* Ca3Pr3Si4 (space group Amm2, #38): DFT-r2SCAN modulus of rigidity (G) 43 GPa, Young's modulus (Y) 103 GPa
* Pd5Ag2Sb (space group I4/mmm, #139): DFT-r2SCAN theoretical density 11.19 g cm⁻³, decomposition energy (negative if stable) 4 meV/atom, cohesive energy 3.84 eV/atom, DOS at EF 0.43 per eV per atom
* Cd4BeIn2Te8 (space group I-4m2, #119), temperature: 300, bands: hse06, carriers: electrons, doping: 19: r²SCAN's bands fitted to HSE06's (with spin-orbit coupling) SOC-included HSE06 gap of the input bands 1.25 eV
* Y3Cu2Al7 (space group R-3m): DFT-r2SCAN volume per atom 18.3 Å3/atom
* epsilon-vanadyl phosphate (space group Cc, #9): DD-r²SCANH calculated energy gap 4.18 eV
* ilmenite magnesium metastannate: DFT-HSE06 calculated direct band gap 4.77 eV
* Zr2TcRu (space group Fm-3m, #225): linear response in r²SCAN electron-phonon coupling constant λ 0.16
* CuInSnS4 (space group Imma, #74): Boltzmann equation in r²SCAN+rVV10 relative coherence contribution to the lattice thermal conductivity at 300 K (BTE, r2SCAN) 4.26 %, anisotropy factor κ_lat(max)/κ_lat(min) at T = 300 K from the BTE with the r2SCAN meta-GGA 1.27, lattice thermal conductivity along the least conductive direction at 300 K (BTE, r2SCAN) 4.32 W/mK, mean ratio of phonon line width to phonon frequency at 300 K (DFT-BTE, r2SCAN) 2.30 %, directionally averaged lattice thermal conductivity κL at 300 K from the r2SCAN phonon BTE 4.98 W/mK, mean phonon thermal conductivity κph at 300 K and 20 nm grain size calculated using r2SCAN with van der Waals corrections 1.5 W/mK
* 6H hexagonal perovskite Ba3Fe2WO9: r²SCAN+U net magnetic moment μ 0.00 μB/atom
* Ba3AlAs3 (space group Cmce): PBEsol, with HSE06's band energies relative contribution of acoustic phonons to the resistivity for conduction electrons, to the nearest 5 per cent 0.00 %, electron transport relaxation time τe 15 fs, μe (best axis, full e–ph matrix elements) 52 cm² V⁻¹ s⁻¹, magnitude of the Seebeck coefficient at an electron concentration of 10¹⁸ cm⁻³ in that model 430 μV K⁻¹, DOS effective mass m*d of electrons with HSE06 band energies 0.69 m0, product of the electron mobility and the 3/2 power of the relative DOS effective mass 22 cm² V⁻¹ s⁻¹
* Co4Pt5 (space group I4/mmm, #139): DFT-r2SCAN net magnetic moment μ 1.12 μB/atom
* YNb3O9 (space group P21/m), (102) surface: DFT-r2SCAN E_surf 0.99 J/m^2